Computed values

## the reaction SiCl4* → SiCl3* + Cl* on Si-terminated CoSi2(111) precovered with 3.4 acac per nm², 1.49 nm² cell, acac: acetylacetonate
harmonic transition-state theory on RPBE//rev-vdW-DF2 results
remark: the layer has a lower arrangement that the search missed; the barrier may be too high, as the path starts above the reactants' lowest state; the surface itself rearranges; counts from the reactant's rearranged layer; the top may be too high, as its layer is in a higher form than the reactant's; the barrier may be too low, as DFT didn't follow the whole path; may be too fast, as any rise to the separated fragments isn't counted
log₁₀ of the reaction probability per gas-surface collision at 300 °C, without blocking by the layer: -20.9

## amorphous InGaZnO₄ generated with a cooling rate of 3 K/ps, Zn atom (bonded to 4 O; 3.30 Å from the defect) at an O vacancy (charge +2; the missing O was bonded to 2 In and 2 Zn; nearest metals Zn at 2.1 Å, In at 2.2 Å, In at 2.3 Å, Zn at 2.5 Å and Ga at 2.7 Å)
DFT-r2SCAN results
remark: such values missed their lab check; a learned potential made the glass; includes a lasting rearrangement of the glass
⁶⁷Zn quadrupolar coupling constant C_Q: 20.6 MHz
electric field gradient asymmetry parameter: 0.81

## Ir(111)-supported Nb4 cluster, lowest heaped or upright form
r2SCAN+rVV10 results
minimum Nb–Nb distance within the cluster: 2.54 Å
d_min(Ir_surf): 2.53 Å
net Bader charge of the cluster: 2.65 e
Hirshfeld-partitioned net spin moment on the supported cluster: 1.3 μ_B
metal–support adhesion energy of the whole cluster, with the free cluster held in its adsorbed shape (positive if bound): 15.20 eV

## Si (Fd-3m), ordered alloy with N on 1 of 16 Si sites, neutral Si15N cell of symmetry R3m, in tension along [111], other stresses relaxed
RPBE results
remark: not checked against measurements; the cell distorts with no load, and only one orientation of that was followed; earlier instabilities weren't tested
ideal tensile strength (first maximum of the true stress): 14.7 GPa
nominal tensile strain at the stress maximum: 17.5 %
change in ideal tensile strength relative to the pure host: -20.1 %

## hafnon (HfSiO₄), v_Si center, charge +2, spin 2, about Cs symmetry, nucleus: O with 1 Si at 1.63 Å and 2 Hf at 2.13 to 2.32 Å, 2.2 Å from the atom with the most spin
r2SCAN on HSE06 geometries results
remark: a lower, rearranged state exists; the state is in doubt
site spin magnetisation (Voronoi-cell integration): 0.117 electrons

## SiHCl₃* dissociating to SiCl₃* + H* on Ni/Si-terminated NiSi(111) at 1.9 Me-amd/nm², 1.54 nm² cell, Me-amd: N,N'-dimethylacetamidinate
optB88-vdW//rev-vdW-DF2 results
remark: the same calculation in rev-vdW-DF2 missed its lab check on clean surfaces' barriers; the layer rearranges into a higher form than its reference, and a lower one may exist; the search may have missed a lower arrangement of the layer
barrier height from the adsorbed reactant to the transition state: 0.60 eV

## OH-terminated a-SiO₂, 4.1 OH/nm², etch step (*O)2Si(OH)2 + H2O(g) + H2O(g) → (*O)Si(OH)3 + *OH + H2O(g) (H2O breaking the Si-O back bond, with a second H2O as the proton's relay), at a site where one Si atom starts bonded to O at 1.60, O at 1.63, O at 1.64, O at 1.64 Å, 1.45 nm² cell
HSE06-D3(BJ)//r2SCAN+rVV10 results
remark: r2SCAN+rVV10 missed its lab check on barriers; a higher saddle may lie on the way; one patch of a glass that a learned potential made; one site of one small amorphous model; the surface is metastable, as it has a lower form
activation energy of the reverse reaction, measured from the adsorbed products: 0.82 eV

## aqueous cleavage of the Si-O bond of Si(OH)2-O in the ring Si(OH)2O(SiH2O) (a cluster model of strained SiO2) by F⁻ with NH4⁺, 3 further explicit waters, etchant at 1 mol/L, its parts already together, associative path
ωB97M-V/C-PCM//B3LYP-D4 results
remark: this method missed its lab check
effective activation Gibbs energy at 25 °C (maximum rise above the lowest preceding minimum, reactants included): 19.1 kJ/mol
log₁₀(k_TST/s⁻¹) per bond (25 °C, [preassociated etchant] = 1 M): 9.4